| crystal | space group | theory | result |
|---|---|---|---|
| Tl$_3$Pu$_2$TiSe$_6$ | C2/m | r2SCAN+rVV10 | principal component of the electric field gradient at the titanium site 5.45 ×10²¹ V/m²; electric field gradient asymmetry η at the titanium nucleus 0.52; absolute value of eQV_zz/h at the titanium nucleus 32.5 MHz; highest nuclear quadrupole resonance frequency of titanium 6.78 MHz |
| SrPtZn$_6$ | P4/mmm | DFT-r2SCAN | principal component of the electric field gradient at the strontium site 2.26 ×10²¹ V/m²; electric field gradient asymmetry η at the strontium nucleus 0.00; absolute value of eQV_zz/h at the strontium nucleus 16.7 MHz; highest nuclear quadrupole resonance frequency of strontium 2.78 MHz |